DFT results

When W$_{2}$TaN$_{3}$ [#155] is calculated with PET-MAD-S 1.6 (machine-learned potential), the bulk modulus is 312 GPa. We ran HSE06 on Bi$_{2}$ZrSb [#36] and found that its bulk modulus is 72 GPa. We ran SevenNet-0 (machine-learned potential) on Ni$_{3}$Rh$_{4}$ [#8] and found that its bulk modulus is 250 GPa. When Rb2GeH5F [I4mm] (on the lattice of Rb2SiH5F) is calculated with PBEsol, the bulk modulus is 20 GPa. We ran r2SCAN on In$_{2}$TaZr$_{3}$C$_{2}$ [#156] and found that its bulk modulus is 136 GPa. When Mo$_{10}$Si$_{6}$C [#162] is calculated with PET-OMat-S (machine-learned potential), the bulk modulus is 232 GPa. We ran SevenNet-0 (machine-learned potential) on ZrLi$_{4}$S$_{4}$ [#121] and found that its bulk modulus is 24 GPa. When Ti$_{2}$HfB$_{4}$ [#71] is calculated with PBEsol, the bulk modulus is 235 GPa. We ran EAM (force field) on Al$_{5}$Au$_{3}$ [#47] (remark: doubtful: the cell is unstable against strain in DFT) and found that its bulk modulus is 98 GPa. We ran PET-OMAD-S (machine-learned potential) on PbHgCuAgS$_{4}$ [#82] and found that its bulk modulus is 60 GPa. When AlMnRuZr [#216] is calculated with PBEsol, the bulk modulus is 175 GPa. When PbCaBa [#129] is calculated with PET-OMat-S (machine-learned potential), the bulk modulus is 24 GPa. When GaNiCoTa [#216] is calculated with PBEsol, the bulk modulus is 223 GPa. When ZnHg$_{4}$SeTe$_{4}$ [#8] is calculated with Stillinger-Weber (force field), the bulk modulus is 46 GPa. We ran PBEsol on TlZnAgPd [#216] and found that its bulk modulus is 111 GPa. When Cd3Mg2STe4 [Cm] is calculated with PBEsol, the bulk modulus is 42 GPa.